Ag2GeSiS4 in Pmn21 | DFT-r2SCAN | E$_g$ (r2SCAN, no SOC): 2.02 eV
Cs$_2$Ag$_2$MgBr$_6$ in R$\bar{3}$m | DFT-r2SCAN | E$_g$ (r2SCAN, no SOC): 2.51 eV
NaMgPO$_4$ (sodium magnesium orthophosphate) in Pnma | DFT-r2SCAN | E$_g$ (r2SCAN, no SOC): 5.78 eV
Bi$_5$TiNbWO$_{15}$ in C2 | DFT-r2SCAN | E$_g$ (r2SCAN, no SOC): 2.26 eV
Ba2AgCuTe2F2 in P-4m2 | DFT-r2SCAN | E$_g$ (r2SCAN, no SOC): 1.77 eV
C$_{15}$H$_{11}$Cl$_2$N$_3$O$_2$S in P$\bar{1}$ | DFT-r2SCAN | E$_g$ (r2SCAN, no SOC): 2.90 eV
alpha-CsReO4 in I41/amd | DFT-r2SCAN | E$_g$ (r2SCAN, no SOC): 4.82 eV
ZnTa4Te4Se4 in F-43m | DFT-r2SCAN | E$_g$ (r2SCAN, no SOC): 0.48 eV
LiSrNb$_2$O$_6$F in I$\bar{4}$m2 | DFT-r2SCAN | E$_g$ (r2SCAN, no SOC): 2.39 eV
YNb$_2$O$_5$N in P1 | DFT-r2SCAN | E$_g$ (r2SCAN, no SOC): 3.00 eV
CsRb$_3$K$_2$Bi$_2$ in P3m1 | DFT-r2SCAN | E$_g$ (r2SCAN, no SOC): 0.33 eV
GaF$_3$·3H$_2$O in R3m | DFT-r2SCAN | E$_g$ (r2SCAN, no SOC): 6.35 eV
C$_{12}$H$_{10}$N$_2$ in Pc | DFT-r2SCAN | E$_g$ (r2SCAN, no SOC): 2.52 eV
Rb$_2$LiSbF$_6$ in Fm$\bar{3}$m | DFT-r2SCAN | E$_g$ (r2SCAN, no SOC): 4.60 eV
BiInO$_3$ (bismuth indate) in Pnma | DFT-r2SCAN | E$_g$ (r2SCAN, no SOC): 3.00 eV
AgPbICl$_2$ in P2$_1$/m | DFT-r2SCAN | E$_g$ (r2SCAN, no SOC): 2.33 eV
CsNa$_2$Cl$_3$ in Immm | DFT-r2SCAN | E$_g$ (r2SCAN, no SOC): 5.50 eV
ordered GeTe$_{0.25}$Se$_{0.75}$ in R3m | DFT-r2SCAN | E$_g$ (r2SCAN, no SOC): 0.24 eV
BaV2O6 in C2/m | DFT-r2SCAN | E$_g$ (r2SCAN, no SOC): 3.26 eV
Rb$_5$LiO$_2$Te in P4/mmm | DFT-r2SCAN | E$_g$ (r2SCAN, no SOC): 1.16 eV
RaMgPH in P3m1 | DFT-r2SCAN | E$_g$ (r2SCAN, no SOC): 2.37 eV
K$_2$PbCd$_2$Te$_4$ in C2/m | DFT-r2SCAN | E$_g$ (r2SCAN, no SOC): 1.44 eV
Zn(C$_2$NF$_3$)$_2$(AsF$_6$)$_2$ in P2$_1$/c | DFT-r2SCAN | E$_g$ (r2SCAN, no SOC): 6.48 eV
C$_{24}$H$_{16}$Au$_2$N$_8$Pt in P$\bar{1}$ | DFT-r2SCAN | E$_g$ (r2SCAN, no SOC): 1.85 eV